Computed values

With PBEsol on HSE06 geometries, we obtain for Ru(Zr) in monoclinic ZrO2 in No. 14 (charge -3, spin 1/2, about C1 symmetry, nucleus: Zr with 7 O at 2.01 to 2.30 Å and 1 Ru at 2.79 Å, 2.79 Å from the atom with the most spin) (remark: hardly checked against measurements for such a metal; this charge is never the stable one; the isotropic part is numerically unsure by about 3 MHz; the isotropic part lacks core polarization) an a_iso(⁹¹Zr) of 1.65 MHz.